Simulation summary

| Formula | System | Method | Remark | Core-level C 1s binding-energy shift (relative to C bonded to 3 H and C in gaseous W(NtBu)2(NMe2)2) [eV] |
|---|---|---|---|---|
| NH2/NH-terminated β-Si3N4(0001) with 6.0 NH2 nm⁻² and 6.0 NH nm⁻² | C atom (in C8H20N3W; bonded to 3 H and C; one of 6 alike) of the adsorbed product of the step N-W(NtBu)2(NMe2)* + NH3 → N-W(NtBu)2(NH2)* + HNMe2 (earlier: W(NtBu)2(NMe2)2 binds at N-H and loses NMe2 as HNMe2), surface coverage 0.67 nm⁻² | PBEsol ΔSCF on r²SCAN+rVV10 geometries | not checked against measurements; the product may have lower forms | -0.95 |